First-principles data

Crystal & Space group & System & Functional & Remark & Surface energy σ [J m-2] & experiment \\
\hline
(100) nickel monosilicide surface & Pmmn & 4.4 Å film & r2SCAN+rVV10 & - & 1.9 & - \\
(11$\bar{2}$0) CoFe surface & P$\bar{6}$m2 & 4.9 Å film & MEAM (force field) & - & 2.3 & - \\
(100) ordered HgSe$_{0.4}$Te$_{0.6}$ surface & C2 & 5.1 Å film & PET-OMat-S+D3(BJ) (machine-learned potential) & doubtful: the cells may differ in a second way, such as a distortion that only some of them made, so their differences needn't come from the stated change & 0.4 & - \\
matlockite (PbFCl) & - & (100) face, 10.2 Å film & RPBE & - & 0.3 & - \\
(100) Hf$_3$Ge$_2$ surface & P4/mbm & 14.2 Å film & PET-OMat-S (machine-learned potential) & - & 2.1 & - \\
(110) chalcopyrite copper indium telluride surface & - & 6.7 Å film & r²SCAN & doubtful: it includes the strain energy of another functional's geometry & 0.3 & - \\
(110) tetragonal NiZn surface & - & 9.4 Å film & DFT-LDA & doubtful: it includes the strain energy of another functional's geometry & 2.6 & - \\
(11$\bar{2}$0) potassium bismuth sulfide surface & R$\bar{3}$m & 12.3 Å film & RPBE & doubtful: it includes the strain energy of another functional's geometry & 0.2 & - \\
(100) Pb$_6$S$_5$Se surface & C2/m & 6.3 Å film & GGA-PBE & doubtful: it includes the strain energy of another functional's geometry & 0.6 & - \\
Ga3NSb2 & I-4m2 & (100) surface, 3.9 Å film & r²SCAN & - & 0.3 & - \\
(0001) hexagonal close-packed palladium surface & - & 9.1 Å film & PET-OMAD-S (machine-learned potential) & - & 1.5 & Pd (fcc, Fm-3m): mean surface energy 2.1 J/m² \\
Al2PAs & R3m & (11-20) surface, 6.0 Å film & GGA-PBE & - & 0.8 & - \\
(010) Hf$_2$TaNbC$_4$ surface & C2/m & 8.1 Å film & PET-OMat-S (machine-learned potential) & - & 3.1 & - \\
(110) Li$_2$RhGa surface & F$\bar{4}$3m & 8.4 Å film & GGA-PBE & doubtful: it includes the strain energy of another functional's geometry & 1.0 & - \\
(11$\bar{2}$0) InGaPSb surface & R3m & 4.3 Å film & MACE-MPA-0 (machine-learned potential) & - & 0.3 & - \\
(010) ZrPtSi surface & Pnma & 5.9 Å film & AM05 & doubtful: it includes the strain energy of another functional's geometry & 2.6 & - \\
(001) rock-salt terbium mononitride surface & - & 4.9 Å film & GGA-PBE & - & 1.0 & - \\
(010) ordered Hf$_{0.5}$Ti$_{0.5}$Si$_2$ surface & Amm2 & 7.2 Å film & BLYP & doubtful: it includes the strain energy of another functional's geometry & 1.4 & - \\
(110) TaTiSi$_4$ surface & F222 & 4.1 Å film & GGA-PBEsol & - & 2.2 & - \\
(11$\bar{2}$0) PtNiSi surface & P3m1 & 3.9 Å film & GGA-PBE & - & 1.6 & - \\
Co2NiSi6 & Immm & (100) surface, 3.8 Å film & SevenNet-l3i5 (machine-learned potential) & - & 1.6 & - \\
(111) NaTl-type LiZn surface & - & 17.8 Å film & PBE+D3(BJ) & doubtful: it includes the strain energy of another functional's geometry & 1.1 & - \\
(100) hafnium silicon telluride surface & P4/nmm & 9.1 Å film & r²SCAN & doubtful: it includes the strain energy of another functional's geometry & 1.6 & - \\
(110) BeZnO$_2$ surface & I$\bar{4}$2d & 7.6 Å film & GGA-PBE & - & 1.0 & - \\